Computed values

We ran PET-OMat-S (machine-learned potential) on Co_Cu in triclinic BaCuBiSe₃ (P1̄) (1/6 substitution) and found that its substitutional energy is 0.78 eV.

When the cubic Ta₃Al₂C (001) surface (P4₁32) (5.3 Å thick film) is calculated with r2SCAN, the surface formation energy is 2.98 J/m².

When the (001) surface of Co2Pd3Ni4 (C2/m) (5.5 Å film) is calculated with PET-OMat-S (machine-learned potential), the surface formation energy is 1.96 J/m².

We ran PBEsol on CaFe3O4 (Pm-3m) and found that its ΔHf is -1.30 eV per atom.

When rhombohedral Ga₃Al₂N₃P₂ (R3m) is calculated with HSE06 (remark: doubtful: it includes the strain energy of another functional's geometry), the ΔHf is -0.45 eV per atom.

When Ti_Co[0] in tetragonal Ti₃Mo₂Co (P4/mmm) (24-atom supercell, referenced to the pure elements) is calculated with PBEsol, the E_f is 1.04 eV.

We ran EAM (force field) on hexagonal TiPdAl (P6₃/mmc) and found that its elastic stiffness coefficient c44 is 12.93 GPa, its Voigt-Reuss-Hill Poisson ratio ν_VRH is 0.372, its polycrystalline longitudinal sound velocity is 4.638 km s⁻¹, its shear sound speed (polycrystalline) is 2.091 km s⁻¹ and its θD from elastic constants is 273.1 K.

We ran PBEsol on the orthorhombic LaZrCu (001) surface (Cmcm) (12.3 Å thick film) and found that its surface formation energy is 1.29 J/m².

When V_O[0] (site 1 of 8) in monoclinic CaLa₃Ti₄O₁₂ (Pm) (calculated in a cell of 40 atoms) is calculated with PBEsol+DMFT, the maximum long-time d-shell magnetic moment in the paramagnetic phase is 0.416 Bohr magnetons and the maximum short-time (τ = 0) d-shell moment is 1.348 Bohr magnetons.

When Sn substituting for Ga (site 5 of 6) in In2Ga6P7As (R3m) (1 in 18) is calculated with r2SCAN, the substitutional energy is 1.86 eV.

When Fe_Pd (site 4 of 4) in tetragonal Zr₂Pd₉Zn (P4/mmm) (1/36 substitution) is calculated with PBEsol, the DOS within ~0.4 eV of EF is 0.469 states/eV per atom, the spin polarisation near the Fermi level is -15.64 %, the total spin magnetic moment of the cell is 4.313 Bohr magnetons and the max. atomic spin moment ms is 3.090 Bohr magnetons.

We ran r2SCAN on V_Te[0] in tetragonal Sc₅GaTe₄ (I4/m) (30-atom supercell, referenced to the pure elements) and found that its E_f is 3.93 eV.